Calculated properties

MgSc$_{2}$SnN$_{4}$ (space group I-42m) was studied in RS-DDH, where its calculated minimum direct band gap equals 3.878 eV.